Cs7Au5O2 (Immm)
functional: r²SCAN
remark: without LO-TO splitting
highest Γ-point phonon frequency: 562 cm-1

SrTiF6 (strontium hexafluorotitanate) (Fm-3m), p-type carriers
functional: r2SCAN+SOC
remark: The holes are so heavy that they may hop rather than move in bands, which the calculation assumes
Seebeck coefficient α for a doping density of 1e+18/cm³ at 300 K: 853 μV K⁻¹
Seebeck coefficient α for a doping density of 1e+19/cm³ at 300 K: 654 μV K⁻¹
Seebeck coefficient α for a doping density of 1e+20/cm³ at 300 K: 456 μV K⁻¹
Seebeck coefficient α for a doping density of 1e+21/cm³ at 300 K: 258 μV K⁻¹

Tl3AsS3 (R3m)
functional: r2SCAN and r2SCAN+rVV10
highest linear electro-optical (Pockels) coefficient: 4.61 pm/V
largest EO figure of merit n³r: 120 pm/V
largest n³r divided by the dielectric constant along the field: 5.31 pm/V

2H-silver cobalt oxide (P63/mmc)
functional: r2SCAN+U and r2SCAN
Raman shift Δν̃ of the most intense peak: 658 cm-1
percentage contribution of the strongest mode to the total integrated Raman intensity: 52
scattering efficiency of the strongest Raman line: 1600 ×10⁻⁹ per cm per sr
total Raman scattering efficiency: 3100 ×10⁻⁹ per cm per sr
isotropic average of the electronic dielectric tensor: 8.46